Computed values

formula	symmetry	theory	volume [Å³ per atom]
Tc$_{3}$WN$_{4}$Cl$_{8}$	C2, no. 5	DFT-r2SCAN	21
Mg2HfSe4	Fd-3m	r²SCAN+rVV10	25
MgRhGe	P4/nmm	DFT-PBEsol	17
CoFeSi	P3m1, no. 156	DFT-r2SCAN	11